Task: estimate the HSE06 result for InAl5P3Sb3 (P3m1, trigonal) (ε_biax = +0.8% in the (0001) plane).
Answer: calculated band gap E_g 0.3 eV

Task: estimate the r2SCAN result for Zr2Si (I4/mcm) (-2.4% uniaxial strain along [110]).
Answer: calculated band gap E_g 0.0 eV
Experimentally, unstrained Zr2Si (tetragonal, I4/mcm) has a band gap of 0 eV (metallic, no gap).

Task: estimate the WC result for FePtPdNi (P2/m, monoclinic).
Answer: calculated band gap E_g 0.0 eV

Q: What does r2SCAN give for ScMnSn (Pnma, orthorhombic)?
A: The calculated band gap E_g is 0.0 eV.

Task: estimate the r2SCAN result for Zr4Mo4SiGe3 (Pm, monoclinic).
Answer: calculated band gap E_g 0.0 eV

Task: estimate the HSE06 result for Al5N3As2 (C2).
Answer: calculated band gap E_g 1.7 eV

Q: What does optPBE-vdW give for Hf7Ni6 (R-3m, rhombohedral)?
A: The calculated band gap E_g is 0.0 eV.

Task: estimate the PBEsol+DMFT result for NbTa3Co7Cu (P3m1) (+4.5% shear strain between [1-100] and [0001]).
Answer: calculated band gap E_g 0.0 eV

Task: estimate the optB88-vdW result for Cd2Pb3Sn3S8 (Pmm2) (+1.5% uniaxial strain along [100]).
Answer: calculated band gap E_g 0.0 eV

Q: What does PBEsol give for MnCo3 (P6_3/mmc, hexagonal) (ε_biax = +2% in the (0001) plane)?
A: The calculated band gap E_g is 0.0 eV.

Task: estimate the HSE06 result for Ga2Al3NAs4 (R3m).
Answer: calculated band gap E_g 0.3 eV

Q: What does MVS give for Ti4TaAl5 (P4/mmm, tetragonal)?
A: The calculated band gap E_g is 0.0 eV.